DFT results

Task: estimate the DFT-PBEsol result for Cl7FSr4 [P-43m, No. 215] (remark: doubtful: the cell and its end members may not have kept one structure).
Answer: energy of mixing from SrF2 and SrCl2 in the Fm-3m structure 60.40 meV/atom